Relaxed structures from a DFT study of Zn at the coincidence interface of Rh(111) with TiN(001)

They can include metastable forms and reference structures, such as a clean host or a free molecule. Learned potentials proposed many of the starting structures, and made any amorphous part.

A periodic cell (N44Rh95Ti44Zn), relaxed in r2SCAN with the first 38 atoms held:
184
Lattice="-2.6874 9.3093 0 -10.7495 0 0 0.4083 1.3822 21.9983" pbc="T T T"
N -6.881 10.196 18.382
Ti -6.222 1.343 18.542
N -8.317 1.757 18.542
N -1.761 2.547 18.546
Ti -3.831 2.932 18.534
N -5.904 3.469 18.491
Ti -7.936 3.831 18.547
N -10.029 4.297 18.529
N -3.457 5.067 18.523
Ti -5.543 5.539 18.524
N -7.606 6.022 18.494
N -11.761 6.814 18.474
N -5.158 7.612 18.507
Ti -7.256 8.15 18.543
N -9.307 8.539 18.509
Ti -4.852 9.744 18.547
Ti -10.439 2.173 18.62
Ti -1.404 4.754 18.635
Ti -9.648 6.369 18.592
Ti -3.11 7.27 18.577
Ti -11.348 8.917 18.623
N -2.752 9.334 18.558
Rh -2.211 2.111 20.636
Rh -3.568 4.478 20.612
Rh -7.611 6.613 20.608
Rh -4.902 6.829 20.635
Rh -8.946 8.991 20.632
Rh -7.676 2.021 20.659
Rh -6.253 4.283 20.658
Rh -3.489 9.085 20.696
Rh -4.891 2.052 20.825
Rh -9.053 4.38 20.77
Rh -6.227 9.084 20.819
Rh -2.175 6.724 20.885
Rh -10.283 2.064 21.022
Rh -0.878 4.394 21.004
Rh -10.323 6.718 20.964
Rh -11.631 9.037 21.001
Rh -6.695 4.53 0.911
Rh -8.055 6.847 0.935
Rh -8.053 2.207 0.968
Rh -5.35 2.221 0.957
Rh -2.692 2.223 1.022
Rh -9.376 4.544 1.046
Rh -4.021 4.575 0.957
Rh -5.345 6.895 0.972
Rh -9.409 9.174 0.95
Rh -6.697 9.21 0.994
Rh -10.707 6.887 1.124
Rh -2.664 6.864 1.103
Rh -12.046 9.209 1.147
Rh -4.023 9.193 1.052
Rh -10.709 2.216 1.162
Rh -1.311 4.54 1.153
Rh -5.371 3.756 3.134
Rh -6.712 6.076 3.139
Rh -6.704 1.436 3.17
Rh -4.038 1.429 3.177
Rh -1.336 1.434 3.227
Rh -8.03 3.763 3.19
Rh -2.7 3.76 3.219
Rh -9.363 6.094 3.245
Rh -4.044 6.09 3.195
Rh -8.053 8.411 3.181
Rh -5.384 8.416 3.187
Rh -9.354 1.442 3.284
Rh -10.703 3.771 3.281
Rh -12.062 6.091 3.272
Rh -10.704 8.424 3.281
Rh -2.67 8.414 3.251
Rh -5.385 0.648 5.403
Rh -2.683 0.646 5.371
Rh -10.727 0.661 5.411
Rh -6.724 2.975 5.418
Rh -4.047 2.966 5.368
Rh -1.327 2.98 5.385
Rh -8.057 5.306 5.443
Rh -5.394 5.302 5.361
Rh -2.676 5.304 5.375
Rh -6.732 7.631 5.368
Rh -4.029 7.629 5.372
Rh -8.03 0.654 5.496
Rh -9.374 2.984 5.47
Rh -10.716 5.324 5.469
Rh -12.061 7.65 5.452
Rh -9.378 7.642 5.502
Rh -2.69 2.203 7.504
Rh -4.036 4.53 7.498
Rh -2.688 6.84 7.537
Rh -5.385 6.87 7.503
Zn -6.767 9.174 7.542
Rh -4.011 9.167 7.521
Rh -10.753 2.209 7.572
Rh -5.395 2.203 7.57
Rh -6.728 4.524 7.597
Rh -1.345 4.523 7.551
Rh -12.093 9.186 7.639
Rh -8.026 2.208 7.734
Rh -9.384 4.537 7.721
Rh -8.069 6.834 7.684
Rh -10.741 6.866 7.715
Rh -9.407 9.173 7.781
Rh -4.011 1.406 9.678
Rh -2.703 3.733 9.726
Rh -5.331 3.753 9.73
Rh -4.058 6.062 9.696
Rh -5.409 8.415 9.671
Rh -9.489 1.411 9.802
Rh -1.365 1.407 9.751
Rh -10.838 3.717 9.765
Rh -1.433 6.038 9.773
Rh -6.672 6.056 9.778
Rh -2.754 8.368 9.792
Rh -8.001 8.358 9.972
Rh -6.672 1.394 10.069
Rh -8.09 3.741 10.088
Rh -9.48 6.087 10.098
Rh -10.854 8.436 10.051
Ti -1.727 2.643 12.023
Ti -3.432 5.094 11.982
Ti -5.111 7.589 11.972
Ti -4.126 0.853 12.076
Ti -8.364 1.757 12.116
Ti -5.869 3.421 12.096
Ti -10.069 4.269 12.108
Ti -7.594 5.977 12.119
Ti -11.794 6.845 12.096
Ti -2.741 9.452 12.094
N -6.265 1.332 12.184
N -7.966 3.857 12.206
N -9.669 6.375 12.203
N -7.237 8.088 12.182
Ti -9.321 8.532 12.156
N -11.374 8.919 12.18
N -10.416 2.187 12.315
N -3.801 3.006 12.302
N -1.375 4.713 12.334
N -5.508 5.531 12.294
N -3.076 7.241 12.289
N -4.781 9.784 12.274
N -6.865 10.202 14.241
Ti -6.263 1.327 14.292
N -8.337 1.741 14.275
Ti -10.421 2.173 14.335
N -1.736 2.589 14.308
Ti -3.795 3.008 14.286
N -5.89 3.432 14.268
Ti -7.973 3.858 14.311
N -10.049 4.285 14.29
Ti -1.378 4.724 14.31
N -3.444 5.124 14.308
Ti -5.514 5.55 14.29
N -7.602 5.973 14.265
Ti -9.683 6.385 14.301
N -11.758 6.824 14.277
Ti -3.091 7.252 14.289
N -5.155 7.662 14.27
Ti -7.226 8.085 14.285
N -9.314 8.512 14.259
Ti -11.397 8.926 14.313
N -2.713 9.36 14.285
Ti -4.779 9.773 14.288
N -6.265 1.328 16.414
Ti -8.342 1.738 16.411
Ti -1.738 2.583 16.441
N -3.815 3.006 16.434
Ti -5.896 3.45 16.387
N -7.972 3.862 16.432
Ti -10.048 4.278 16.439
Ti -3.441 5.109 16.444
N -5.524 5.547 16.435
Ti -7.609 6.004 16.391
N -9.681 6.403 16.434
Ti -11.757 6.82 16.434
Ti -5.157 7.64 16.407
N -7.236 8.091 16.417
Ti -9.317 8.528 16.378
N -11.394 8.94 16.45
Ti -2.719 9.355 16.429
N -4.792 9.768 16.438
Ti -6.865 10.189 16.358
N -10.413 2.162 16.481
N -1.372 4.693 16.478
N -3.083 7.232 16.455

A periodic cell (N44Rh95Ti44Zn), relaxed in r2SCAN with the first 38 atoms held:
184
Lattice="-2.6874 9.3093 0 -10.7495 0 0 0.4083 1.3822 21.9983" pbc="T T T"
N -6.881 10.196 18.382
Ti -6.222 1.343 18.542
N -8.317 1.757 18.542
N -1.761 2.547 18.546
Ti -3.831 2.932 18.534
N -5.904 3.469 18.491
Ti -7.936 3.831 18.547
N -10.029 4.297 18.529
N -3.457 5.067 18.523
Ti -5.543 5.539 18.524
N -7.606 6.022 18.494
N -11.761 6.814 18.474
N -5.158 7.612 18.507
Ti -7.256 8.15 18.543
N -9.307 8.539 18.509
Ti -4.852 9.744 18.547
Ti -10.439 2.173 18.62
Ti -1.404 4.754 18.635
Ti -9.648 6.369 18.592
Ti -3.11 7.27 18.577
Ti -11.348 8.917 18.623
N -2.752 9.334 18.558
Rh -2.211 2.111 20.636
Rh -3.568 4.478 20.612
Rh -7.611 6.613 20.608
Rh -4.902 6.829 20.635
Rh -8.946 8.991 20.632
Rh -7.676 2.021 20.659
Rh -6.253 4.283 20.658
Rh -3.489 9.085 20.696
Rh -4.891 2.052 20.825
Rh -9.053 4.38 20.77
Rh -6.227 9.084 20.819
Rh -2.175 6.724 20.885
Rh -10.283 2.064 21.022
Rh -0.878 4.394 21.004
Rh -10.323 6.718 20.964
Rh -11.631 9.037 21.001
Rh -6.688 4.535 0.909
Rh -8.044 6.862 0.942
Rh -8.045 2.219 0.955
Rh -5.342 2.229 0.959
Rh -2.683 2.232 1.022
Rh -9.363 4.559 1.041
Rh -4.01 4.584 0.966
Rh -5.339 6.904 0.973
Rh -9.4 9.189 0.958
Rh -6.687 9.221 0.988
Rh -1.298 4.55 1.15
Rh -10.694 6.899 1.12
Rh -2.654 6.879 1.107
Rh -12.034 9.224 1.143
Rh -4.015 9.204 1.054
Rh -10.695 2.229 1.157
Rh -5.363 3.777 3.134
Rh -1.326 1.448 3.232
Rh -6.69 1.454 3.181
Rh -4.025 1.451 3.174
Rh -8.011 3.782 3.183
Rh -2.692 3.781 3.207
Rh -9.35 6.109 3.245
Rh -6.698 6.099 3.15
Rh -4.033 6.105 3.194
Rh -8.041 8.428 3.182
Rh -5.369 8.433 3.186
Rh -2.655 8.425 3.24
Rh -9.344 1.462 3.284
Rh -10.689 3.781 3.278
Rh -12.045 6.105 3.269
Rh -10.693 8.443 3.277
Rh -10.708 0.68 5.406
Rh -5.376 0.674 5.408
Rh -2.672 0.671 5.371
Rh -6.707 2.999 5.426
Rh -4.03 3.002 5.362
Rh -1.317 3.006 5.377
Rh -8.035 5.331 5.446
Rh -5.375 5.325 5.364
Rh -2.657 5.327 5.371
Rh -4.007 7.649 5.364
Rh -12.043 7.672 5.444
Rh -6.718 7.662 5.38
Rh -8.025 0.685 5.495
Rh -9.352 3.018 5.465
Rh -10.697 5.338 5.464
Rh -9.371 7.661 5.499
Zn -10.714 2.232 7.546
Rh -2.672 2.222 7.5
Rh -4.005 4.567 7.495
Rh -1.318 4.554 7.537
Rh -5.367 6.892 7.509
Rh -2.665 6.879 7.527
Rh -4.01 9.185 7.512
Rh -5.359 2.222 7.581
Rh -6.699 4.553 7.605
Rh -12.066 9.219 7.631
Rh -6.715 9.208 7.551
Rh -7.989 2.237 7.744
Rh -9.355 4.585 7.714
Rh -10.714 6.899 7.709
Rh -8.037 6.879 7.69
Rh -9.366 9.202 7.785
Rh -3.963 1.458 9.711
Rh -1.308 1.457 9.689
Rh -10.79 3.734 9.74
Rh -5.291 3.78 9.734
Rh -2.656 3.764 9.706
Rh -4.023 6.099 9.692
Rh -5.339 8.431 9.699
Rh -9.468 1.473 9.795
Rh -6.641 6.08 9.784
Rh -1.396 6.073 9.764
Rh -2.709 8.42 9.755
Rh -7.944 8.393 10.015
Rh -10.82 8.469 10.036
Rh -6.641 1.427 10.083
Rh -8.058 3.772 10.085
Rh -9.439 6.132 10.097
Ti -1.746 2.615 12.005
Ti -3.438 5.079 11.964
Ti -5.118 7.572 12.014
Ti -4.134 0.834 12.088
Ti -8.367 1.74 12.115
Ti -5.871 3.418 12.1
Ti -10.085 4.267 12.092
Ti -7.602 5.962 12.123
Ti -11.804 6.844 12.092
Ti -2.758 9.428 12.105
N -6.272 1.324 12.192
N -7.973 3.85 12.206
N -9.68 6.368 12.202
N -7.252 8.077 12.171
Ti -9.331 8.522 12.17
N -11.383 8.915 12.18
N -10.423 2.169 12.288
N -3.81 2.996 12.307
N -1.38 4.694 12.328
N -5.514 5.518 12.295
N -3.086 7.226 12.303
N -4.789 9.773 12.291
N -6.872 10.192 14.246
Ti -6.272 1.327 14.293
N -8.344 1.735 14.272
Ti -10.427 2.17 14.327
N -1.74 2.578 14.308
Ti -3.797 2.998 14.287
N -5.896 3.425 14.27
Ti -7.982 3.851 14.308
N -10.056 4.276 14.284
Ti -1.385 4.713 14.305
N -3.448 5.113 14.312
Ti -5.519 5.537 14.296
N -7.609 5.965 14.265
Ti -9.692 6.371 14.301
N -11.763 6.815 14.277
Ti -3.092 7.235 14.296
N -5.162 7.652 14.271
Ti -7.237 8.078 14.289
N -9.321 8.505 14.263
Ti -11.404 8.919 14.315
N -2.719 9.351 14.286
Ti -4.785 9.761 14.294
N -6.268 1.324 16.415
Ti -8.347 1.734 16.408
Ti -1.738 2.579 16.442
N -3.818 3.002 16.436
Ti -5.899 3.447 16.387
N -7.976 3.858 16.431
Ti -10.051 4.273 16.436
Ti -3.442 5.103 16.446
N -5.527 5.542 16.436
Ti -7.613 6 16.391
N -9.684 6.399 16.434
Ti -11.76 6.816 16.434
Ti -5.159 7.633 16.406
N -7.24 8.087 16.416
Ti -9.322 8.524 16.378
Ti -2.721 9.353 16.427
N -4.794 9.765 16.441
Ti -6.869 10.186 16.359
N -10.417 2.158 16.478
N -1.374 4.688 16.477
N -3.086 7.227 16.459
N -11.397 8.936 16.452

A periodic cell (N44Rh95Ti44Zn), relaxed in r2SCAN with the first 38 atoms held:
184
Lattice="-2.6874 9.3093 0 -10.7495 0 0 0.4083 1.3822 21.9983" pbc="T T T"
N -6.881 10.196 18.382
Ti -6.222 1.343 18.542
N -8.317 1.757 18.542
N -1.761 2.547 18.546
Ti -3.831 2.932 18.534
N -5.904 3.469 18.491
Ti -7.936 3.831 18.547
N -10.029 4.297 18.529
N -3.457 5.067 18.523
Ti -5.543 5.539 18.524
N -7.606 6.022 18.494
N -11.761 6.814 18.474
N -5.158 7.612 18.507
Ti -7.256 8.15 18.543
N -9.307 8.539 18.509
Ti -4.852 9.744 18.547
Ti -10.439 2.173 18.62
Ti -1.404 4.754 18.635
Ti -9.648 6.369 18.592
Ti -3.11 7.27 18.577
Ti -11.348 8.917 18.623
N -2.752 9.334 18.558
Rh -2.211 2.111 20.636
Rh -3.568 4.478 20.612
Rh -7.611 6.613 20.608
Rh -4.902 6.829 20.635
Rh -8.946 8.991 20.632
Rh -7.676 2.021 20.659
Rh -6.253 4.283 20.658
Rh -3.489 9.085 20.696
Rh -4.891 2.052 20.825
Rh -9.053 4.38 20.77
Rh -6.227 9.084 20.819
Rh -2.175 6.724 20.885
Rh -10.283 2.064 21.022
Rh -0.878 4.394 21.004
Rh -10.323 6.718 20.964
Rh -11.631 9.037 21.001
Rh -6.685 4.532 0.898
Rh -8.044 6.855 0.938
Rh -8.045 2.215 0.955
Rh -5.341 2.228 0.956
Rh -2.683 2.229 1.028
Rh -9.363 4.556 1.048
Rh -4.013 4.582 0.957
Rh -5.338 6.901 0.975
Rh -9.399 9.183 0.956
Rh -6.685 9.216 0.985
Rh -10.696 6.894 1.117
Rh -2.654 6.869 1.102
Rh -12.035 9.216 1.142
Rh -4.012 9.196 1.054
Rh -10.691 2.222 1.157
Rh -1.3 4.544 1.151
Rh -5.359 3.77 3.134
Rh -6.698 6.089 3.147
Rh -6.688 1.444 3.171
Rh -4.025 1.444 3.166
Rh -1.328 1.441 3.228
Rh -8.013 3.77 3.188
Rh -2.684 3.774 3.215
Rh -9.348 6.098 3.237
Rh -4.031 6.099 3.195
Rh -8.039 8.419 3.177
Rh -5.371 8.425 3.188
Rh -2.653 8.422 3.248
Rh -9.344 1.453 3.275
Rh -10.693 3.776 3.274
Rh -12.044 6.103 3.268
Rh -10.689 8.432 3.271
Rh -10.707 0.672 5.403
Rh -5.375 0.662 5.393
Rh -2.68 0.66 5.366
Rh -6.708 2.978 5.425
Rh -4.032 2.991 5.359
Rh -1.311 2.988 5.383
Rh -8.039 5.319 5.445
Rh -5.38 5.319 5.363
Rh -2.654 5.318 5.369
Rh -4.008 7.64 5.367
Rh -12.034 7.663 5.45
Rh -6.728 7.655 5.388
Rh -8.014 0.667 5.474
Rh -9.357 3.005 5.461
Rh -10.696 5.337 5.459
Rh -9.367 7.656 5.487
Rh -2.67 2.22 7.5
Rh -1.322 4.536 7.538
Rh -4.015 4.555 7.494
Rh -2.663 6.847 7.529
Rh -5.369 6.885 7.508
Rh -4.005 9.185 7.516
Rh -10.721 2.218 7.559
Rh -5.373 2.211 7.577
Rh -6.701 4.526 7.607
Rh -12.076 9.201 7.62
Rh -6.719 9.204 7.551
Rh -8.008 2.218 7.724
Rh -9.358 4.571 7.711
Rh -10.711 6.898 7.713
Rh -8.035 6.869 7.695
Zn -9.372 9.191 7.854
Rh -3.975 1.441 9.69
Rh -1.316 1.425 9.737
Rh -10.801 3.736 9.749
Rh -2.667 3.75 9.71
Rh -5.294 3.767 9.732
Rh -4.024 6.079 9.692
Rh -5.335 8.411 9.69
Rh -9.441 1.425 9.781
Rh -1.395 6.049 9.767
Rh -6.635 6.057 9.783
Rh -2.712 8.394 9.764
Rh -10.85 8.423 10.05
Rh -7.906 8.351 10.047
Rh -6.651 1.445 10.09
Rh -8.061 3.758 10.086
Rh -9.442 6.116 10.095
Ti -1.733 2.631 12.003
Ti -3.437 5.081 11.969
Ti -5.109 7.579 12.024
Ti -4.132 0.839 12.089
Ti -8.376 1.754 12.124
Ti -5.874 3.42 12.096
Ti -10.076 4.269 12.099
Ti -7.604 5.97 12.129
Ti -11.805 6.849 12.093
Ti -2.746 9.449 12.081
N -6.272 1.318 12.196
N -7.973 3.855 12.208
N -9.679 6.369 12.203
N -7.255 8.088 12.171
Ti -9.339 8.535 12.167
N -11.383 8.928 12.187
N -10.425 2.185 12.32
N -3.808 2.998 12.305
N -1.383 4.706 12.333
N -5.513 5.522 12.29
N -3.084 7.231 12.301
N -4.788 9.78 12.285
N -6.87 10.197 14.246
Ti -6.27 1.329 14.294
N -8.343 1.74 14.279
Ti -10.428 2.175 14.335
N -1.741 2.585 14.313
Ti -3.798 3.002 14.287
N -5.895 3.429 14.268
Ti -7.98 3.856 14.313
N -10.055 4.283 14.29
Ti -1.383 4.72 14.306
N -3.448 5.118 14.312
Ti -5.519 5.543 14.295
N -7.608 5.97 14.266
Ti -9.692 6.38 14.301
N -11.763 6.82 14.277
Ti -3.09 7.243 14.296
N -5.161 7.658 14.268
Ti -7.237 8.084 14.289
N -9.322 8.51 14.262
Ti -11.407 8.926 14.319
N -2.718 9.357 14.288
Ti -4.78 9.767 14.291
N -6.268 1.326 16.415
Ti -8.346 1.736 16.412
Ti -1.74 2.583 16.445
N -3.818 3.004 16.436
Ti -5.898 3.45 16.388
N -7.975 3.861 16.433
Ti -10.051 4.277 16.441
Ti -3.443 5.106 16.446
N -5.526 5.544 16.435
Ti -7.613 6.002 16.39
N -9.683 6.401 16.435
Ti -11.76 6.818 16.435
Ti -5.158 7.636 16.403
N -7.24 8.09 16.415
Ti -9.322 8.527 16.38
Ti -2.721 9.355 16.433
N -4.794 9.767 16.439
Ti -6.867 10.189 16.359
N -10.416 2.16 16.483
N -1.374 4.691 16.479
N -3.086 7.23 16.458
N -11.396 8.939 16.453

A slab (N44Rh95Ti44Zn), relaxed in r2SCAN with the first 38 atoms held:
184
Lattice="-2.6874 9.3093 0 -10.7495 0 0 0 0 32.61" pbc="T T F"
N -4.193 0.887 12.735
N -5.904 3.469 12.844
N -7.606 6.022 12.847
N -11.761 6.814 12.827
N -0.064 0.025 12.911
Ti -2.164 0.435 12.9
Ti -6.222 1.343 12.895
N -8.317 1.757 12.895
N -1.761 2.547 12.899
Ti -3.831 2.932 12.887
Ti -7.936 3.831 12.899
N -10.029 4.297 12.882
N -3.457 5.067 12.876
Ti -5.543 5.539 12.877
Ti -9.648 6.369 12.945
Ti -3.11 7.27 12.93
N -5.158 7.612 12.86
Ti -7.256 8.15 12.896
N -9.307 8.539 12.862
Ti -10.439 2.173 12.973
Ti -1.404 4.754 12.988
Ti -11.348 8.917 12.976
Rh -7.676 2.021 15.012
Rh -2.211 2.111 14.989
Rh -6.253 4.283 15.011
Rh -3.568 4.478 14.965
Rh -7.611 6.613 14.961
Rh -4.902 6.829 14.988
Rh -8.946 8.991 14.985
Rh -3.489 9.085 15.049
Rh -9.053 4.38 15.123
Rh -4.891 2.052 15.178
Rh -2.175 6.724 15.238
Rh -6.227 9.084 15.172
Rh -10.323 6.718 15.317
Rh -10.283 2.064 15.375
Rh -11.627 4.394 15.357
Rh -11.631 9.037 15.354
N -2.106 0.466 6.51
N -6.268 1.318 6.505
N -10.417 2.161 6.524
N -3.818 3.008 6.508
N -7.977 3.856 6.516
N -1.376 4.698 6.52
N -5.529 5.545 6.51
N -9.686 6.393 6.516
N -3.086 7.236 6.519
N -7.242 8.084 6.502
N -11.396 8.932 6.518
Ti -0.032 0.046 6.69
Ti -4.186 0.891 6.658
Ti -8.344 1.738 6.687
Ti -1.737 2.585 6.686
Ti -5.9 3.433 6.672
Ti -10.052 4.276 6.687
Ti -3.448 5.12 6.683
Ti -7.612 5.971 6.678
Ti -11.761 6.815 6.68
Ti -5.159 7.658 6.675
Ti -9.324 8.508 6.677
N -4.187 0.891 8.623
N -5.897 3.43 8.644
N -0.032 0.044 8.669
Ti -2.11 0.463 8.67
Ti -6.264 1.319 8.665
N -8.344 1.737 8.665
Ti -10.416 2.161 8.695
N -1.741 2.583 8.666
Ti -3.819 3.006 8.667
Ti -7.976 3.856 8.679
N -10.052 4.276 8.665
Ti -1.374 4.699 8.683
N -3.451 5.123 8.663
Ti -5.53 5.547 8.67
N -7.609 5.969 8.654
Ti -9.688 6.393 8.678
N -11.76 6.815 8.656
Ti -3.084 7.235 8.681
N -5.164 7.662 8.65
Ti -7.241 8.087 8.661
N -9.321 8.508 8.652
Ti -11.398 8.932 8.685
Ti -4.186 0.886 10.699
Ti -5.902 3.45 10.719
Ti -7.619 5.996 10.734
Ti -5.155 7.638 10.73
Ti -9.326 8.521 10.732
Ti -0.033 0.042 10.762
N -2.106 0.458 10.8
N -6.27 1.323 10.792
Ti -8.345 1.738 10.752
N -10.417 2.158 10.837
Ti -1.737 2.577 10.755
N -3.818 3.003 10.791
N -7.976 3.858 10.809
Ti -10.055 4.28 10.769
N -1.373 4.693 10.83
Ti -3.437 5.101 10.754
N -5.529 5.545 10.795
N -9.684 6.399 10.814
Ti -11.759 6.814 10.769
N -3.086 7.234 10.818
N -7.243 8.088 10.79
N -11.397 8.936 10.827
Rh -6.307 1.256 17.308
Rh -3.59 1.292 17.345
Rh -7.641 3.595 17.306
Rh -4.933 3.611 17.322
Rh -6.278 5.914 17.259
Rh -3.607 5.965 17.316
Rh -7.637 8.238 17.3
Rh -4.93 8.283 17.336
Rh -0.924 1.274 17.415
Rh -2.278 3.616 17.378
Rh -8.958 5.932 17.388
Rh -8.95 1.289 17.494
Rh -10.296 3.606 17.502
Rh -11.651 5.93 17.5
Rh -13.005 8.257 17.454
Rh -10.293 8.272 17.464
Rh -4.936 0.498 19.524
Rh -6.277 2.831 19.52
Rh -3.607 2.833 19.538
Rh -7.607 5.155 19.525
Rh -4.941 5.159 19.501
Rh -6.28 7.473 19.504
Rh -10.318 0.5 19.61
Rh -7.602 0.505 19.602
Rh -2.27 0.502 19.56
Rh -8.948 2.837 19.621
Rh -0.926 2.829 19.593
Rh -10.298 5.158 19.616
Rh -2.276 5.159 19.583
Rh -11.652 7.483 19.616
Rh -8.945 7.479 19.578
Rh -3.617 7.486 19.561
Rh -4.946 6.706 21.749
Rh -6.281 9.032 21.742
Rh -4.941 2.046 21.758
Rh -10.315 2.059 21.791
Rh -7.613 2.051 21.784
Rh -2.261 2.053 21.764
Rh -11.656 4.385 21.781
Rh -8.953 4.377 21.774
Rh -6.279 4.375 21.76
Rh -3.608 4.381 21.758
Rh -10.302 6.711 21.794
Rh -7.615 6.702 21.766
Rh -2.251 6.709 21.779
Rh -11.658 9.045 21.782
Rh -8.959 9.03 21.78
Rh -3.6 9.029 21.774
Rh -3.598 1.267 23.933
Rh -0.912 1.272 23.947
Rh -4.939 3.599 23.945
Rh -2.253 3.604 23.938
Rh -6.284 5.932 23.949
Rh -3.601 5.932 23.938
Rh -12.997 8.263 23.949
Rh -4.949 8.259 23.94
Rh -8.965 1.28 23.962
Rh -6.275 1.262 23.961
Rh -10.308 3.612 23.951
Rh -7.62 3.606 23.956
Rh -11.651 5.937 23.96
Rh -8.959 5.948 23.974
Rh -7.632 8.244 23.966
Rh -10.297 8.253 23.975
Rh -10.309 0.498 26.102
Rh -7.625 0.507 26.112
Rh -4.934 0.509 26.107
Rh -2.261 0.505 26.094
Rh -8.967 2.842 26.108
Rh -6.281 2.818 26.114
Rh -3.598 2.815 26.095
Rh -0.908 2.835 26.1
Rh -10.327 5.146 26.107
Rh -7.606 5.149 26.111
Rh -4.939 5.149 26.103
Rh -2.253 5.143 26.098
Rh -11.678 7.478 26.107
Rh -6.257 7.466 26.106
Rh -3.595 7.48 26.101
Zn -8.965 7.479 26.248

A slab (N44Rh95Ti44Zn), relaxed in r2SCAN with the first 38 atoms held:
184
Lattice="-2.6874 9.3093 0 -10.7495 0 0 0 0 32.61" pbc="T T F"
N -4.193 0.887 12.735
N -5.904 3.469 12.844
N -7.606 6.022 12.847
N -11.761 6.814 12.827
N -0.064 0.025 12.911
Ti -2.164 0.435 12.9
Ti -6.222 1.343 12.895
N -8.317 1.757 12.895
N -1.761 2.547 12.899
Ti -3.831 2.932 12.887
Ti -7.936 3.831 12.899
N -10.029 4.297 12.882
N -3.457 5.067 12.876
Ti -5.543 5.539 12.877
Ti -9.648 6.369 12.945
Ti -3.11 7.27 12.93
N -5.158 7.612 12.86
Ti -7.256 8.15 12.896
N -9.307 8.539 12.862
Ti -10.439 2.173 12.973
Ti -1.404 4.754 12.988
Ti -11.348 8.917 12.976
Rh -7.676 2.021 15.012
Rh -2.211 2.111 14.989
Rh -6.253 4.283 15.011
Rh -3.568 4.478 14.965
Rh -7.611 6.613 14.961
Rh -4.902 6.829 14.988
Rh -8.946 8.991 14.985
Rh -3.489 9.085 15.049
Rh -9.053 4.38 15.123
Rh -4.891 2.052 15.178
Rh -2.175 6.724 15.238
Rh -6.227 9.084 15.172
Rh -10.323 6.718 15.317
Rh -10.283 2.064 15.375
Rh -11.627 4.394 15.357
Rh -11.631 9.037 15.354
N -2.106 0.466 6.51
N -6.268 1.318 6.504
N -10.417 2.161 6.523
N -3.818 3.008 6.506
N -7.977 3.856 6.516
N -1.376 4.698 6.519
N -5.529 5.545 6.509
N -9.686 6.393 6.515
N -3.086 7.236 6.518
N -7.241 8.084 6.501
N -11.396 8.932 6.517
Ti -0.032 0.046 6.688
Ti -4.186 0.891 6.657
Ti -8.344 1.738 6.685
Ti -1.737 2.585 6.685
Ti -5.9 3.433 6.671
Ti -10.052 4.276 6.685
Ti -3.448 5.12 6.681
Ti -7.612 5.971 6.676
Ti -11.761 6.815 6.679
Ti -5.159 7.658 6.674
Ti -9.324 8.508 6.676
N -4.187 0.891 8.623
N -5.896 3.43 8.643
N -5.164 7.662 8.649
N -0.032 0.045 8.668
Ti -2.11 0.463 8.669
Ti -6.264 1.319 8.665
N -8.343 1.737 8.664
Ti -10.416 2.161 8.694
N -1.741 2.583 8.665
Ti -3.819 3.006 8.666
Ti -7.976 3.856 8.678
N -10.052 4.276 8.664
Ti -1.374 4.699 8.681
N -3.451 5.123 8.662
Ti -5.529 5.547 8.669
N -7.609 5.969 8.653
Ti -9.687 6.393 8.678
N -11.76 6.815 8.655
Ti -3.084 7.235 8.68
Ti -7.241 8.087 8.661
N -9.321 8.509 8.651
Ti -11.398 8.932 8.684
Ti -4.185 0.886 10.699
Ti -5.902 3.45 10.719
Ti -7.619 5.996 10.734
Ti -5.155 7.638 10.73
Ti -9.326 8.521 10.732
Ti -0.033 0.042 10.761
N -2.106 0.458 10.8
N -6.27 1.323 10.791
Ti -8.345 1.738 10.752
N -10.417 2.158 10.836
Ti -1.737 2.578 10.754
N -3.818 3.003 10.791
N -7.976 3.858 10.808
Ti -10.054 4.28 10.768
N -1.373 4.693 10.83
Ti -3.437 5.101 10.754
N -5.529 5.545 10.794
N -9.684 6.399 10.814
Ti -11.759 6.814 10.769
N -3.086 7.234 10.817
N -7.243 8.088 10.789
N -11.397 8.936 10.826
Rh -6.305 1.253 17.318
Rh -3.593 1.291 17.343
Rh -7.644 3.589 17.305
Rh -4.936 3.613 17.33
Rh -6.279 5.911 17.257
Rh -3.609 5.965 17.313
Rh -7.637 8.233 17.296
Rh -4.934 8.281 17.343
Rh -0.93 1.275 17.402
Rh -2.279 3.616 17.377
Rh -8.96 5.927 17.388
Rh -8.956 1.282 17.496
Rh -10.3 3.606 17.501
Rh -11.654 5.929 17.502
Rh -13.007 8.254 17.452
Rh -10.295 8.268 17.463
Rh -4.939 0.495 19.522
Rh -6.282 2.829 19.521
Rh -3.608 2.826 19.537
Rh -7.609 5.153 19.526
Rh -4.942 5.154 19.498
Rh -6.28 7.474 19.51
Rh -10.321 0.504 19.598
Rh -7.606 0.501 19.601
Rh -2.268 0.499 19.555
Rh -8.949 2.834 19.613
Rh -0.929 2.828 19.594
Rh -10.3 5.154 19.619
Rh -2.28 5.159 19.585
Rh -11.658 7.484 19.62
Rh -8.946 7.477 19.572
Rh -3.622 7.486 19.566
Rh -4.946 6.694 21.746
Rh -4.941 2.048 21.759
Rh -2.262 2.036 21.767
Rh -10.314 2.058 21.787
Rh -7.615 2.051 21.78
Rh -11.662 4.382 21.785
Rh -8.955 4.384 21.782
Rh -6.278 4.371 21.759
Rh -3.606 4.375 21.76
Rh -10.307 6.711 21.793
Rh -7.607 6.704 21.768
Rh -2.265 6.712 21.786
Rh -11.655 9.041 21.794
Rh -8.961 9.029 21.776
Rh -6.293 9.027 21.751
Rh -3.595 9.033 21.771
Rh -3.597 1.26 23.945
Rh -0.915 1.278 23.95
Rh -4.941 3.602 23.942
Rh -2.254 3.592 23.946
Rh -3.604 5.931 23.947
Zn -4.942 8.251 23.931
Rh -8.963 1.291 23.957
Rh -6.275 1.274 23.95
Rh -10.31 3.614 23.958
Rh -7.622 3.597 23.957
Rh -11.662 5.931 23.962
Rh -8.962 5.923 23.965
Rh -6.275 5.92 23.951
Rh -7.629 8.247 23.957
Rh -12.998 8.264 23.959
Rh -10.31 8.258 23.962
Rh -10.318 0.503 26.097
Rh -7.622 0.5 26.106
Rh -4.931 0.489 26.1
Rh -2.252 0.487 26.082
Rh -8.969 2.831 26.111
Rh -6.279 2.821 26.107
Rh -3.599 2.817 26.093
Rh -0.906 2.826 26.101
Rh -7.62 5.146 26.113
Rh -2.258 5.145 26.099
Rh -10.315 5.164 26.112
Rh -4.937 5.155 26.099
Rh -11.662 7.486 26.109
Rh -8.965 7.48 26.114
Rh -6.27 7.478 26.081
Rh -3.603 7.486 26.081
